Cd3SSeTe in No. 8 / PET-MAD-S 1.6 (machine-learned potential) (remark: without LO-TO splitting) / ω_max(Γ): 260 cm^-1